First-principles data

Sr2TaNbF14 in Pm, (001)-plane biaxial strain: -1.5%
functional: r2SCAN
remark: without LO-TO splitting
highest zone-center phonon: 665 cm⁻¹

HfIrAgSn in I-4m2
functional: PBEsol
remark: without LO-TO splitting
highest zone-center phonon: 157 cm⁻¹

ordered Hf0.5Zr0.5O2 in Pc
functional: r2SCAN
remark: without LO-TO splitting
highest zone-center phonon: 734 cm⁻¹

Sr2SnSe3 in P-3m1
functional: MACE-MPA-0 (machine-learned potential)
remark: without LO-TO splitting
highest zone-center phonon: 183 cm⁻¹

NaIrSe2 in R-3m
functional: GAM
remark: without LO-TO splitting
highest zone-center phonon: 184 cm⁻¹

CuAg in Pmmn
functional: AM05
remark: without LO-TO splitting
highest zone-center phonon: 208 cm⁻¹

AuSnSb2 in Cmmm
functional: HSE06
remark: without LO-TO splitting
highest zone-center phonon: 136 cm⁻¹

GeSi6C in R3m
functional: SevenNet-0 (machine-learned potential)
remark: without LO-TO splitting
highest zone-center phonon: 610 cm⁻¹

Ru2AuAl3 in Cmmm
functional: SevenNet-l3i5 (machine-learned potential)
remark: without LO-TO splitting
highest zone-center phonon: 352 cm⁻¹

BaMgW2O8 in I-4m2
functional: PBEsol
remark: without LO-TO splitting
highest zone-center phonon: 988 cm⁻¹

RuGe2 in C2/m, under uniaxial strain of -1% in the [100] direction
functional: r2SCAN
remark: without LO-TO splitting
highest zone-center phonon: 336 cm⁻¹

TaWSe3Te in P3m1, (0001)-plane biaxial strain: -1.5%
functional: rVV10
remark: without LO-TO splitting
highest zone-center phonon: 279 cm⁻¹

SnPbSi2S6 in P312
functional: rVV10
remark: without LO-TO splitting
highest zone-center phonon: 520 cm⁻¹

Ta2V3 in Fmmm
functional: r2SCAN
remark: without LO-TO splitting
highest zone-center phonon: 250 cm⁻¹

VFeBi in P63/mmc
functional: HSE12
remark: doubtful: the cell isn't fully relaxed; without LO-TO splitting
highest zone-center phonon: 227 cm⁻¹

In5N2As3 in I-4m2
functional: PBEsol
remark: without LO-TO splitting
highest zone-center phonon: 467 cm⁻¹

Ca2AgCuS4 in C2/m
functional: PET-OMAD-S (machine-learned potential)
remark: without LO-TO splitting
highest zone-center phonon: 309 cm⁻¹

Sc3GaAl2N6 in P3m1
functional: r2SCAN
remark: without LO-TO splitting
highest zone-center phonon: 793 cm⁻¹

Mg3Sn3Zn2O8 in P4mm
functional: MACE-MPA-0 (machine-learned potential)
remark: without LO-TO splitting
highest zone-center phonon: 561 cm⁻¹

Cs2HfBr5I in I4mm
functional: PBEsol
remark: without LO-TO splitting
highest zone-center phonon: 195 cm⁻¹

Pt8B3C in P4/mmm
functional: PBEsol
remark: without LO-TO splitting
highest zone-center phonon: 494 cm⁻¹

InPt2Si2 in C2/m
functional: r2SCAN
remark: without LO-TO splitting
highest zone-center phonon: 407 cm⁻¹

C2H6Zn in P21/c, at a pressure of 2 GPa
functional: HSE06+D3
remark: without LO-TO splitting
highest zone-center phonon: 3146 cm⁻¹

B4NPAs2 in P-4m2
functional: GFN1-xTB (tight binding)
remark: without LO-TO splitting
highest zone-center phonon: 832 cm⁻¹

Mg3BN3 in P63/mmc, -0.8% biaxial strain in the (10-10) plane
functional: PBEsol
remark: without LO-TO splitting
highest zone-center phonon: 1819 cm⁻¹

AgIn2AsTe2 in I-4m2
functional: PBEsol
remark: without LO-TO splitting
highest zone-center phonon: 204 cm⁻¹

ScTiAu2 in P4/mmm
functional: PET-OMat-S (machine-learned potential)
remark: without LO-TO splitting
highest zone-center phonon: 227 cm⁻¹

TaNb3AsBi3 in Pmm2, -2.4% uniaxial strain along [010]
functional: r2SCAN
remark: without LO-TO splitting
highest zone-center phonon: 235 cm⁻¹

GeSb2Se4 in R-3m, -0.75% uniaxial strain along [0001]
functional: LDA
remark: without LO-TO splitting
highest zone-center phonon: 210 cm⁻¹

Rb2CdZnAs2 in P-6m2
functional: BEEF-vdW
remark: without LO-TO splitting
highest zone-center phonon: 193 cm⁻¹

Mg2Rh3In in Cmmm
functional: HSE12s
remark: without LO-TO splitting
highest zone-center phonon: 311 cm⁻¹

PtCu3 in Cmmm
functional: PBEsol
remark: without LO-TO splitting
highest zone-center phonon: 262 cm⁻¹